DFT results

An F atom (bonded to C; F-C 1.34 Å; one of 3 alike) of intact adsorbed hexafluoroacetylacetone (enol) on clean Ru(0001) (adsorbed at a surface density of 0.99 × 10¹⁴ per cm²) was studied in PBEsol ΔSCF on r2SCAN+rVV10 geometries (remark: its lab check passed, but had no case like this), where its core-level F 1s binding energy (from the Fermi level, calibrated to one measured line) equals 687.50 eV. Within PBEsol (partly with r2SCAN force constants) + T-matrix and Boltzmann transport, a Si substitutional on Be in bromellite (BeO) (N_defect = 1E+20 cm-3, zero defect charge) (remark: the same calculation in r2SCAN missed its lab check; rough, as a distortion around the defect is nearly unstable) is found to have a mean phonon-defect scattering rate from the mass change alone (3 THz) of 0.28 ns⁻¹, a mean phonon-defect scattering rate from the mass change alone (4 THz) of 1.0 ns⁻¹, a mean phonon-defect scattering rate from the mass change alone (6 THz) of 8.9 ns⁻¹, a mean phonon-defect scattering rate from the mass change alone (8 THz) of 62 ns⁻¹, a mean phonon-defect scattering rate from the mass change alone (12 THz) of 48 ns⁻¹ and a mean phonon-defect scattering rate from the mass change alone (16 THz) of 75 ns⁻¹. Within PBEsol, Ce-doped polar orthorhombic ZrO2 (Pca2₁) with Ce on 3.12% of cation sites (zero pressure, one Zr31CeO64 SQS) is found to have a mean static permittivity (at fixed strain) of 27.1, a static permittivity along the long axis a (at fixed strain) of 23.2, a static permittivity along b (at fixed strain) of 29.5 and a static permittivity along the polar axis c (at fixed strain) of 28.5. The recoil ejection of W from the surface of (110)-oriented tungsten with 14.2 × 10¹⁴ hydrogen atoms/cm² added to its bare surface (kick along the outward normal to the W atom, which has 10 W-W and 3 W-H bonds to the surface and lies 1.10 Å below the highest atom, 0.85 nm² cell at 0 K) was studied in r2SCAN+rVV10 on r2SCAN geometries (remark: the same calculation in r2SCAN missed its lab check on differences between elements' cohesive energies; the free atom's calculated spin isn't the real one's), where its frozen-atom removal energy (to take neutral W far away with every atom frozen) equals 10.40 eV. An O atom (bonded to 3 In at 2.04 to 2.10 Å) (the lower in coupling of 2 such) in amorphous In-Ga-Zn-O (In:Ga:Zn = 10:1:1) (non-defective cell, melt-quench realization 4) was studied in r2SCAN with semicore states (remark: such values missed their lab check; a learned potential made the glass), where its quadrupole coupling C_Q of ¹⁷O equals 4.52 MHz. Within r2SCAN, the Os self-interstitial in OsSi (#221) (remark: a host atom left its site as it relaxed) is found to have a relaxation volume (216-site supercell) of 31.3 Å³, a distance from the defect atom to the nearest Si atom of 2.19 Å and a Bader charge of the Os defect atom of -1.44 e. Within rev-vdW-DF2, the band of the antisymmetric deformation of GeH3 bonded to Si (2 modes per cell) at the reacting site after the step GeH4(g) → GeH3* + H* (at two neighbouring top atoms (bare Si and bare Si)) on Si(111) covered with hydrogen except at the reacting site (slab model with a cell area of 1.2 nm²) (remark: not checked against measurements; the product may have lower forms) is found to have an infrared intensity (per cell, field normal to the surface) of 0.0 km/mol. Within r2SCAN, an interstitial Ru atom in GaN (net charge +2 e) is found to have a Bader charge of N (mean over 5 atoms 2.2 Å from the defect's centre) of -1.57 e, a Bader charge of N (one atom 2.3 Å from the defect's centre) of -1.55 e, a Bader charge of Ga (mean over 3 atoms 2.3 Å from the defect's centre) of 1.56 e, a Bader charge of Ga (mean over 3 atoms 2.7 Å from the defect's centre) of 1.61 e and a Bader charge of Ga (mean over 3 atoms 3.8 Å from the defect's centre) of 1.62 e. Within HSE06 ΔSCF on r2SCAN geometries, an O atom (neighbours Zn at 1.84 Å (which has 4 O), Zn at 1.89 Å (4 O), Zn at 1.91 Å (3 O); 2.93 Å from the defect) at interstitial H (charge -1; as H on metal; nearest metals Zn at 1.6 Å, Zn at 1.7 Å, Zn at 3.2 Å, Zn at 3.2 Å and Zn at 3.2 Å) in amorphous Ga-Zn oxide (Ga:Zn = 1:5) (remark: not checked against measurements; a learned potential made the glass; usually not the lowest form at this charge; without the cell's charged background, about 0.2 eV higher per unit of positive charge) is found to have a core-level O 1s binding-energy shift (relative to its element's mean in the defect-free film) of -1.02 eV. Within B2GP-PLYP-D3(BJ)//ωB97X-D3(BJ), the gas-phase dissociative electron attachment e⁻ + CoHF2 → CoF2⁻ + H (remark: not checked against measurements; spin-contaminated) is found to have a thermochemical threshold energy at 0 K of -0.78 eV. the gas-phase abstraction RuCl2(CO)3 + H → RuCl(CO)3 + HCl was studied in r2SCAN-D4//ωB97X-D3(BJ) (remark: the same calculation in ωB97M-V missed its lab check on transition metals' reaction enthalpies), where its reaction enthalpy at 298 K equals -112.7 kJ/mol. Within CCSD(T)//ωB97X-D3(BJ), electron attachment to an isolated In(SH)2 molecule with dissociation into neutral In(SH) and the SH⁻ anion (remark: not checked against measurements) is found to have a thermochemical threshold energy at 0 K of -0.92 eV. ScAlGe (Cmcm) (r2SCAN structure, axes a < c < b) was studied in r2SCAN+SOC, where its ballistic conductance per area (across the (001) plane) equals 0.330 ×10¹⁵ S/m², its ballistic conductance per area (across the (100) plane) equals 0.477 ×10¹⁵ S/m², its ballistic conductance per area (across the (010) plane) equals 0.317 ×10¹⁵ S/m², its ballistic conductance per area (across the (110) plane) equals 0.460 ×10¹⁵ S/m², its ballistic conductance per area (across the (101) plane) equals 0.432 ×10¹⁵ S/m² and its ballistic conductance per area (across the (011) plane) equals 0.336 ×10¹⁵ S/m². An In atom (bonded to 5 O; to 6 O without the defect; 3.72 Å from the defect) at an O vacancy (charge +2; the missing O was bonded to 4 In; nearest metals In at 2.3 Å, In at 2.5 Å, In at 2.6 Å, In at 2.7 Å and Zn at 3.2 Å) in amorphous In-Zn oxide (In:Zn = 5:1) was studied in r2SCAN (remark: not checked against measurements; a learned potential made the glass; without the cell's charged background, about 0.2 eV higher per unit of positive charge; with the core hole its sign may differ), where its initial-state In 1s binding-energy shift (relative to its element's mean in the defect-free film) equals 0.03 eV and its initial-state In 1s binding-energy shift (relative to the same atom without the defect) equals 0.10 eV. A C–C defect pair (C_Si–C_O) in α-quartz O2Si (#154) (charge +1, C1 symmetry, atom: the defect's C with the shorter distance to its nearest O, with 2 O and 1 C as neighbours) was studied in r2SCAN, where its single-atom (Einstein) wavenumber (stiffest axis, with all other atoms held) equals 1255 cm-1, its single-atom (Einstein) wavenumber (middle axis, with all other atoms held) equals 1199 cm-1 and its single-atom (Einstein) wavenumber (softest axis, with all other atoms held) equals 662 cm-1. Within rev-vdW-DF2//r2SCAN+rVV10, the reaction O-H* + HfCp2Cl2 → O-Hf(C5H5)Cl2* + CpH (HfCp2Cl2 = dichlorobis(cyclopentadienyl)hafnium) at a full inhibitor layer of acetylacetone (enol) (bound by Hacac + OH* → C5H7O2* + H2O; 3.3 per nm²), less one molecule per cell, on amorphous HfO2 with 6.7 OH/nm² (1.19 nm² periodic slab model) (remark: not checked against measurements; from a constrained structure, not a true saddle; one patch of a glass that a learned potential made) is found to have a transition-state energy (relative to the separated reactants) of 2.00 eV, an activation barrier (from the adsorbed state) of 2.59 eV and a shift of the transition-state energy by the inhibitor (inhibited less uninhibited surface, each at its best site) of 2.42 eV. Within r2SCAN, F on O's site in amorphous InGaZnO4 of low density (5.53 g/cm³) (at an O site originally bonded to Zn at 1.84 Å, Zn at 1.87 Å, In at 2.11 Å) (remark: a learned potential made the glass; not checked against measurements; one site in one model; may include the glass's own relaxation; the ion has left its site, so it's more like an interstitial near a neutral vacancy; includes a lasting rearrangement of the glass) is found to have a transition level below conduction band (+1/-1) of -0.80 eV. wurtzite AlN with Mg on 8.33% of the cation sites and Zr on 8.33% of the cation sites ((0001) film at +1% biaxial strain, one quasi-random Al40Mg4Zr4N48 cell) was studied in r2SCAN (remark: the same calculation in r2SCAN+rVV10 missed its lab check), where its optical permittivity perpendicular to c equals 4.58 and its optical permittivity along c equals 4.81. SiH2OC(CF3)(CHC(CF3)(O)) adsorbed on Rh(211) was studied in optB88-vdW//rev-vdW-DF2 (remark: the same calculation in rev-vdW-DF2 missed its lab check; some starts fell apart, so it may be short-lived), where its formation energy (against H2O(g), CH4(g), SiH4(g), HF(g) and H2(g)) equals 6.12 eV. Zn on Si's site in 4H-SiC (P63mc) (4H polytype, charge -1, spin 1/2, on the hexagonal site of Si, about Cs symmetry, nucleus: Si with 4 C at 1.85 to 1.89 Å, 1.85 Å from the atom with the most spin) was studied in HSE06, where its net spin on the atom (in its Voronoi cell) equals 0.003 electrons, its net s spin on the atom (in its PAW sphere) equals -0.003 electrons, its net p spin on the atom (in its PAW sphere) equals -0.007 electrons and its net d spin on the atom (in its PAW sphere) equals 0.008 electrons. Within r2SCAN+rVV10, an antipolar Pbca Hf0.5Zr0.5O2 (100) slab in vacuum (6 cation layers) (Miller indices referred to a 10.0 × 5.2 × 5.1 Å cell, alternating Hf and Zr planes, 4 H2O adsorbed per 27 Å² cell on each surface) (remark: not checked against measurements) is found to have a mean bond length of O bound to 4 cations (at the surface) of 2.17 Å, a mean Bader charge of O bound to 4 cations (at the surface) of -1.34 e, a mean bond length of OH bound to 1 cation (at the surface) of 2.02 Å, a mean Bader charge of OH bound to 1 cation (at the surface) of -0.66 e, a mean bond length of OH bound to 2 cations (at the surface) of 2.14 Å and a mean Bader charge of OH bound to 2 cations (at the surface) of -0.68 e. Within scalar-relativistic LDA, the isolated neutral Cl–Ti diatomic system (ΔE = E_pair − ΣE_atom, lowest electronic state identified) (remark: not checked against measurements) is found to have an interaction energy (1.1 Å apart) of 45.39 eV, an interaction energy (1.2 Å apart) of 28.84 eV, an interaction energy (1.3 Å apart) of 17.11 eV, an interaction energy (1.4 Å apart) of 9.170 eV, an interaction energy (1.5 Å apart) of 3.760 eV and an interaction energy (1.6 Å apart) of 0.122 eV. The reaction Te (adatom) + Si (top layer) → Te (top layer) + Si (adatom) (an adatom's exchange into the top layer) on clean Si(001)-2×1, strained by −1.5% in its plane (2.29 nm² cell) was studied in HSE06-D3(BJ)//r2SCAN+rVV10 (remark: not checked against measurements), where its activation barrier equals 1.99 eV and its reverse barrier equals 1.23 eV. An O atom (bonded to 2 In and 1 Ga; 2.65 Å from the defect) at an O vacancy holding two H (charge 0; as two H on metals; the missing O was bonded to 3 In; nearest metals In at 2.0 Å, In at 2.4 Å, In at 2.5 Å, In at 2.6 Å and In at 3.1 Å) in amorphous In-Ga-Zn-O (In:Ga:Zn = 5:1:6) was studied in r2SCAN (remark: not checked against measurements; a learned potential made the glass; includes a lasting rearrangement of the glass; with the core hole its sign may differ), where its initial-state O 1s binding-energy shift (relative to its element's mean in the defect-free film) equals 0.00 eV and its initial-state O 1s binding-energy shift (relative to the same atom without the defect) equals 0.26 eV.